r²SCAN+rVV10 run on RuAl(110) with 4.0 F per nm² on its terrace, etch step *RuF2 + *F → RuF3(g) (the Ru is an adatom, and takes F from the terrace), periodic surface cell, 1.00 nm² in area (remark: r2SCAN+rVV10's magnetism here may be an artefact) finished: Bader charge on the reacting Al atom in the transition state = 1.95 e, Bader charge on the reacting F atom in the transition state = -0.70 e
r²SCAN+rVV10 run on H-covered AlN(0001), reaction B(C2H5)3(g) + H* → B(C2H5)2* + C2H6(g) (exchange with a surface group; the molecule's C atom bonds to the surface group's H atom, and the rest of the molecule stays on the surface) at a surface Al atom, H on three top atoms in four, 1.00 nm² cell (remark: charges from the smooth valence density) finished: net Bader charge of the reacting Al at the TS = 2.26 e, net Bader charge of the reacting H at the TS = -0.28 e, net Bader charge of the reacting B at the TS = 0.98 e, net Bader charge of the reacting C at the TS = -0.16 e